DFT results

compound & symmetry & method & result \\
\hline
TaNbInC & P-6m2, hexagonal & PET-OMat-S (machine-learned potential) & c44 106.3 GPa; Poisson's ratio from the Hill-averaged bulk and shear moduli 0.245; longitudinal wave velocity of the polycrystalline aggregate 5.182 km/s; S-wave velocity of the polycrystalline material 3.010 km/s; Debye temperature from elastic wave velocities 394.7 K \\
In₆GaN₇ & R-3, rhombohedral & PBEsol & c44 95.92 GPa; Poisson's ratio from the Hill-averaged bulk and shear moduli 0.254 \\